ordered Hg0.2Zn0.8Te [R3m] by PBEsol -> lowest ω_opt(Γ) (< 0 if imaginary) 20.68 1/cm
Mg2ZnO3 [Cmmm], neutral vacancy on the O sublattice (site 2 of 4), cell size N_atoms = 48 by r²SCAN -> average outward displacement of the defect's nearest neighbors -0.042 Å, largest displacement magnitude among host-lattice atoms 0.403 Å
HfWO5 [Pm] by r²SCAN -> theoretical band-gap energy 1.9 eV
Ir5Pt3Ni2 [Cm] by r²SCAN -> near-Fermi-level density of states (DOS, window half-width ≈ 0.4 eV) 1.062 states/eV per atom, spin polarization P close to the Fermi level -9.53 %, largest single-site spin moment (m_max) 0.892 μ_B
Zn4AuP7 [P1], middle one of the dopant pairs by HSE06 -> theoretical widest band gap in the vicinity of the Fermi level 0.438 eV, theoretical HOMO-LUMO energy gap ΔEHL 0.438 eV
Cu3Au-type Pt3Sn, Ti-for-Sn substitution, 1 out of 8 by PBEsol -> substitution energy -1.9 eV
Y2H2ClI3 [P3m1], neutral vacancy on the Y sublattice (site 1 of 2), 32-atom cell, μi = μi(pure element) by rVV10 -> formation enthalpy 8.2 eV
Ba2SrIn [I-4], (110) surface, d_slab = 10.0 Å by rev-vdW-DF2 (remark: doubtful: it includes the strain energy of another functional's geometry) -> surface energy σ 0.5 J/m²
DyAu2In [Fm-3m], (110) surface, 4.9 Å film by PBEsol+SOC -> surface energy σ 1.0 J/m²
rhombohedral Ni3C, Zn-for-Ni substitution, 1 out of 24 by MACE-MPA-0 (machine-learned potential) -> substitution energy 0.4 eV
Pt5AlSn [P4/mmm], neutral vacancy on the Al sublattice, 28-atom cell, μi = μi(pure element) by HSE06 (remark: doubtful: it includes the strain energy of another functional's geometry) -> formation enthalpy 5.2 eV
B19 MoIr [Pmma] by r²SCAN -> near-Fermi-level density of states (DOS, window half-width ≈ 0.4 eV) 0.681 states/eV per atom
CrPt7 [Fm-3m], Fe-for-Pt substitution (next to 12 Pt), 14.3% Fe substitution by mBEEF -> near-Fermi-level density of states (DOS, window half-width ≈ 0.4 eV) 0.889 states/eV per atom, spin polarization P close to the Fermi level 15.45 %, total magnetic moment per cell 7.621 μ_B, largest single-site spin moment (m_max) 3.547 μ_B
KHg2AlS4 [I222], (001) surface, 12.7 Å film by r²SCAN -> valence band maximum below the vacuum level 6.2 eV
YPdGa2 [Cmcm], Cd-for-Ga substitution, 1 out of 16 by PBEsol -> substitution energy 0.8 eV
Co8MnAl3Ga4 [Pm-3m] by PBEsol -> magnetic moment 0.3 μB per atom
Y3CuAl3 [P-1], Ga-for-Al substitution (next to 2 Al), 1 out of 12 by PBEsol -> near-Fermi-level density of states (DOS, window half-width ≈ 0.4 eV) 0.873 states/eV per atom
Ca2Mg2CuP3 [P6_3/mmc], neutral antisite Ca on the Mg sublattice, 48-atom cell, μi = μi(pure element) by PET-OMAD-S (machine-learned potential) -> formation enthalpy 0.1 eV
Sr2ZnGa4Ge3 [P-4m2], neutral Zn interstitial, 40-atom cell by r²SCAN -> largest displacement magnitude among host-lattice atoms 2.442 Å
In2Al4P5Sb [P3m1], neutral Cu at an interstitial site, cell size N_atoms = 36 by HSE06 (remark: doubtful) -> theoretical HOMO-LUMO energy gap ΔEHL 0.147 eV, total magnetic moment per cell 1 μ_B
TiTaW2 [F-43m], (110) surface, d_slab = 6.7 Å by HSE12s+SOC -> near-Fermi-level density of states (DOS, window half-width ≈ 0.2 eV) 1.036 states/eV per atom
CaIrIn2 [Cmcm], (010) surface, d_slab = 10.4 Å by PET-MAD-S 1.6 (machine-learned potential) -> surface energy σ 0.8 J/m²
ZrRuCo4 [F-43m] by PBEsol -> magnetic moment 1.1 μB per atom
BaSrSn4O6 [Amm2] by PBEsol (remark: doubtful: the cell and its end members may not have kept one structure) -> ΔH_mix relative to BaSn2O3 (Cmcm) and SrSn2O3 (Cmcm) -1.798 meV atom⁻¹